DFT results

ordered Ga0.2Al0.8As (space group Imm2, orthorhombic) by GFN1-xTB (tight binding) (remark: without LO-TO splitting) → ω_max(Γ) 352 1/cm